| Compound | Space group | Theory | Result | measured |
|---|---|---|---|---|
| Au₄Al | C2/m | PBEsol | density ρ 16.34 g/cm3; average distance from each atom to its closest neighbor 2.643 Å; cell parameter a 9.847 Å; unit-cell parameter b 3.252 Å; c 6.931 Å; cell angle beta (conventional cell) 131.8 ° | Au4Al (cubic, P4132): density 16.2 g/cm³ |
| NaVOCl₄ | C2 | rVV10 | density ρ 2.605 g/cm3; average distance from each atom to its closest neighbor 2.192 Å; cell parameter a 12.12 Å; unit-cell parameter b 3.870 Å; c 6.656 Å; cell angle beta (conventional cell) 108.9 ° | - |
| La₂Sn₂S₃OCl₂ | Pm | PBEsol | density ρ 4.094 g/cm3; average distance from each atom to its closest neighbor 2.579 Å; cell parameter a 6.870 Å; unit-cell parameter b 4.055 Å; c 10.69 Å; cell angle beta (conventional cell) 108.0 ° | - |
| ScGeSe₃ | R3̄ | r2SCAN+D3(BJ) | density ρ 4.756 g/cm3; average distance from each atom to its closest neighbor 2.436 Å; cell parameter a 6.566 Å; c 19.89 Å; mean separation ⟨d⟩ between germanium and its 4 closest neighbors 2.360 Å | - |
| Y2TeH4 | R-3m | r2SCAN | density ρ 5.305 g/cm3; average distance from each atom to its closest neighbor 2.353 Å; cell parameter a 3.846 Å; c 22.69 Å; mean Te-site bond distance (CN = 14) 3.164 Å | - |
| Ca₂CdBi₂ | Cmc2₁ | PBEsol | density ρ 6.755 g/cm3; average distance from each atom to its closest neighbor 3.034 Å; cell parameter a 4.734 Å; unit-cell parameter b 17.53 Å; c 7.233 Å; average Ca-site bond length (first coordination sphere) 3.468 Å | - |
| Hf4CF3 | Pm-3m | PBEsol | density ρ 12.25 g/cm3; average distance from each atom to its closest neighbor 2.367 Å; cell parameter a 4.734 Å; mean F-site bond distance (CN = 6) 2.367 Å | - |
| Fr₂CuAgS₄ | Amm2 | HSE06 | density ρ 4.007 g/cm3; average distance from each atom to its closest neighbor 2.572 Å; cell parameter a 6.906 Å; unit-cell parameter b 6.290 Å; c 14.23 Å; mean separation ⟨d⟩ between sulfur and its 2 closest neighbors 2.281 Å | - |
| CaGeSi | Imma | PBEsol | density ρ 4.034 g/cm3; average distance from each atom to its closest neighbor 2.823 Å; cell parameter a 5.231 Å; unit-cell parameter b 5.724 Å; c 7.741 Å; mean Ge-site bond distance (CN = 6) 2.780 Å | - |
| Mg₃BeN₂O | P4/mmm | r2SCAN | density ρ 2.941 g/cm3; average distance from each atom to its closest neighbor 1.825 Å; cell parameter a 3.070 Å; c 7.548 Å; average Mg-site bond length (first coordination sphere) 2.167 Å | - |
| SrCaPb₂TeSeS₂ | Pm | HSE06 | density ρ 5.774 g/cm3; average distance from each atom to its closest neighbor 2.944 Å; cell parameter a 7.507 Å; unit-cell parameter b 4.340 Å; c 7.586 Å; cell angle beta (conventional cell) 108.9 ° | - |
| Cs₂LaBiS₄ | P2/m | r2SCAN | density ρ 4.842 g/cm3; average distance from each atom to its closest neighbor 3.040 Å; cell parameter a 7.377 Å; unit-cell parameter b 4.267 Å; c 8.448 Å; cell angle beta (conventional cell) 106.9 ° | - |